First-principles data

At the WC level, a neutral H interstitial in Sc2Pt9Zn in P4/mmm (24-atom cell) shows a DOS within ~0.4 eV of EF of 0.614 states/eV per atom.
According to DFT (LDA), Ba2Pd2LiAgZn2 in Pm has a DOS within ~0.4 eV of EF of 0.478 states/eV per atom.
According to DFT-PBEsol, a germanium-on-carbon substitution (site 1 of 2) in Ta5Nb5C2N3 in P3m1 (16.7% Ge-doped) has a DOS within ~0.4 eV of EF of 0.392 states/eV per atom.
At the DFT-HSE06 level, a neutral gallium vacancy (site 1 of 2) in MgGa3 in I4/mmm (supercell of 36 atoms) shows a DOS within ~0.4 eV of EF of 0.338 states/eV per atom.
At the DFT-PBEsol level, a neutral Se vacancy in LaYSeS in R3m (28-atom cell) shows a DOS within ~0.4 eV of EF of 0.500 states/eV per atom.
According to DFT (LDA), a neutral hafnium interstitial in ScHfCu in I4mm (supercell of 27 atoms) has a DOS within ~0.4 eV of EF of 1.024 states/eV per atom.
According to HISS, Nb5Co6Pt in Immm has a DOS within ~0.4 eV of EF of 0.688 states/eV per atom.
According to r²SCAN+SOC, Ca5Pt2 in C2/c has a DOS within ~0.4 eV of EF of 0.528 states/eV per atom.
At the MS-PBEl level, TiCoNiZn in F-43m shows a DOS within ~0.4 eV of EF of 0.728 states/eV per atom.
According to rev-vdW-DF2, NbW2S3Te3 in Cm has a DOS within ~0.4 eV of EF of 0.362 states/eV per atom.
According to DFT-r2SCAN, a magnesium-on-titanium substitution in C15 TiCo2 (1 in every 8 substituted) has a DOS within ~0.4 eV of EF of 1.315 states/eV per atom.
At the DFT-r2SCAN level, neutral antisite zinc on the boron sublattice in LaIr2Zn2B in P4/mmm (supercell of 24 atoms) shows a DOS within ~0.4 eV of EF of 0.312 states/eV per atom.
At the DFT-r2SCAN level, ScTiPd6 in P4/mmm (remark: doubtful) shows a DOS within ~0.4 eV of EF of 0.524 states/eV per atom.
At the DFT-r2SCAN level, a neutral carbon interstitial in ordered Ba0.5Ca0.5Mg0.5Zn0.5 in F-43m (supercell of 32 atoms) shows a DOS within ~0.4 eV of EF of 0.786 states/eV per atom.
According to DFT-PBEsol, Pr2Ni2O3N in Fmmm has a DOS within ~0.4 eV of EF of 1.667 states/eV per atom, a spin polarisation of the electronic states near the Fermi level of 79.62 % and a largest single-site spin moment (m_max) of 1.696 μ_B.
According to r²SCAN+SOC, a molybdenum-on-niobium substitution in Hf4NbC5 in I4/m (1 in every 4 substituted) has a DOS within ~0.4 eV of EF of 0.229 states/eV per atom.
At the DFT-r2SCAN level, a neutral Mo vacancy (site 6 of 6) in TiNbMo14 in Cmmm (32-atom cell) shows a DOS within ~0.4 eV of EF of 0.605 states/eV per atom.
According to DFT-r2SCAN, a neutral nitrogen interstitial in Fe2CoGa in P4/mmm (supercell of 32 atoms) has a DOS within ~0.4 eV of EF of 0.567 states/eV per atom, a spin polarisation of the electronic states near the Fermi level of -38.33 %, a M_tot per cell of 53.27 μ_B and a largest single-site spin moment (m_max) of 2.815 μ_B.
According to WC, a neutral C interstitial in TaRu3Si2 in P4/mmm (24-atom cell) has a DOS within ~0.4 eV of EF of 0.373 states/eV per atom.
At the SOGGA level, a neutral hydrogen interstitial in TaNbMoAl9 in Fmm2 (supercell of 36 atoms) shows a DOS within ~0.4 eV of EF of 0.331 states/eV per atom.
At the HLE17 level, Pd8Sn3 in C2/m shows a DOS within ~0.4 eV of EF of 0.360 states/eV per atom.
At the optB86b-vdW level, neutral antisite aluminum on the tungsten sublattice in WRu4Al3 in I4/mmm (supercell of 32 atoms) shows a DOS within ~0.4 eV of EF of 0.494 states/eV per atom.
According to HSEsol, a molybdenum-on-cobalt substitution in B2 CoAl in Pm-3m (1 in every 16 substituted) has a DOS within ~0.4 eV of EF of 0.191 states/eV per atom.
At the r²SCAN+SOC level, a palladium-on-niobium substitution in A15 Nb3Si in Pm-3n (1 in every 24 substituted) shows a DOS within ~0.4 eV of EF of 0.833 states/eV per atom.
At the DFT-r2SCAN level, a neutral niobium vacancy (site 1 of 3) in Nb7Ru in I4/mmm (supercell of 32 atoms) shows a DOS within ~0.4 eV of EF of 0.898 states/eV per atom.
According to optB86b-vdW, a sulfur-on-tellurium substitution (6-fold site) in Sb8Te3 in C2/m (1 in every 9 substituted) (remark: doubtful) has a DOS within ~0.4 eV of EF of 0.195 states/eV per atom.
At the DFT-r2SCAN level, La3CoBi in R-3m shows a DOS within ~0.4 eV of EF of 0.864 states/eV per atom.
According to DFT-r2SCAN, IrRuPtNiSi4 in Ima2 has a DOS within ~0.4 eV of EF of 0.326 states/eV per atom and an excess enthalpy over a mechanical mixture of Amm2 Ir2PtNiSi4 and Amm2 Ru2PtNiSi4 of -9.952 meV per atom.
According to HSE12s, Zn substituting for Pt (site 3 of 3) in Y2Pt3Pd3 in Pmmm (1 in 12) has a DOS within ~0.4 eV of EF of 0.281 states/eV per atom.
At the DFT-PBEsol level, Zr4Mo4SiGe3 in Pm shows a DOS within ~0.4 eV of EF of 0.479 states/eV per atom, a Hill shear modulus of 98.48 GPa, a VRH Young's modulus of 250.9 GPa, a maximum zone-centre vibrational frequency of the computational cell of 395.6 cm⁻¹, an excess enthalpy over a mechanical mixture of Pnma ZrMoSi and Pnma ZrMoGe of -0.833 meV per atom and a Poisson's ratio (Hill) of 0.274.
At the HSE06+D3(BJ) level, 1T-NbS2 shows a DOS within ~0.4 eV of EF of 0.399 states/eV per atom.
According to MGGAC, a neutral strontium vacancy in Sr2CoPtN in P4/mmm (supercell of 30 atoms) has a DOS within ~0.4 eV of EF of 0.434 states/eV per atom.